Formula; System; Theory; Remark; net Mo gain per ALD cycle at a substrate temperature of 400 °C [atoms/nm²]
thermal ALD cycle Mo(C6H6)2 / purge / NH3 / purge for Mo on Mo(110); doses: 10 Pa for 2 s then 100 Pa for 10 s, with 5 s purges; a mean-field microkinetic model on rev-vdW-DF2 (worse than guessing on published processes); "this model missed its lab check; the model has no sink for the precursor's carbon, so any that stays limits growth; no growth of Mo, with solid C favoured; that may be false, as this functional puts deposition too far uphill; the precursor alone deposits more if its residues can form a compound"; 0.00